Computed values

r2SCAN meta-GGA run on tetragonal Ni15AlSi4 (space group P4/mmm) finished: heat of formation = -0.4 eV/atom